Simulation summary

Calculations on ScHfSi4 (Amm2, No. 38) with r2SCAN yield a shear modulus μ of 91.1 GPa, an E of 215 GPa, a Poisson's ratio ν of 0.18, a theoretical density of 5.64 g cm⁻³, a bulk modulus B of 106 GPa and a universal anisotropy index A^U of 0.68.

Calculations on Gd3Y13O24 (C2) with r2SCAN yield a Pugh's ductility index (B/G) of 2.28, a longitudinal sound velocity of 6.49 km s⁻¹, a sound velocity v_T (shear mode) of 3.41 km s⁻¹, a mean sound speed of 3.82 km s⁻¹, a θ_Debye of 460 K and a κ_ph,min of 1.2 W m⁻¹ K⁻¹.

With r2SCAN+U, we obtain for TlPb2PuBr8 (P2/m, No. 10) a volume of 38 Å3/atom.

With r2SCAN, we obtain for Pt5InAs (P4/mmm) a Pt 5d orbital occupancy per atom of 9.0, an E_F-referenced center of mass of the occupied Pt 5d partial DOS of -3.51 eV, an In 5s orbital occupancy per atom of 1.1, an E_F-referenced center of mass of the occupied In 5s partial DOS of -7.06 eV, an In 5p orbital occupancy per atom of 2.1 and an E_F-referenced center of mass of the occupied In 5p partial DOS of -4.95 eV.